| Formula | Symmetry | Method | Bulk modulus [GPa] |
|---|---|---|---|
| Hf3Fe2Cu | P4/mmm | SevenNet-0 (machine-learned potential) | 143 |
| TaNb | R-3m | HISS | 208 |
| TiNiSi2 | P4/nmm | DFT (PBEsol) | 149 |
| MgZnSc4Se8 | F-43m | PET-MAD-S 1.6 (machine-learned potential) | 62 |
| V2Zn3HgGa2 | Fmmm | hybrid DFT (HSE06) | 124 |
| CsRbCd2Sb2 | P4mm | DFT (r2SCAN) | 19 |
| Nb5C2 | C2/c | PET-OMAD-S (machine-learned potential) | 195 |
| Sc6Bi2SbSe3 | C2/m | DFT (PBEsol) | 77 |
| MnNiCu2 | I4/mmm | DFT (PBEsol) | 171 |
| Ga4Ge4Te3S | Pm | PET-OMat-S+D3(BJ) (machine-learned potential) | 33 |
| BaMg2S3 | Immm | DFT (PBEsol) | 58 |
| Ca2Mg2Cu | R-3m | DFT (PBEsol) | 33 |
| LaBiPbSnO6 | R3 | MACE-MPA-0 (machine-learned potential) | 87 |
| Mn16SiGe | C2/m | SevenNet-l3i5 (machine-learned potential) | 185 |
| Cd3Zn4Te7 | R3m | SevenNet-l3i5 (machine-learned potential) | 39 |
| FrLiMgTe2 | I-4m2 | DFT (PBEsol) | 20 |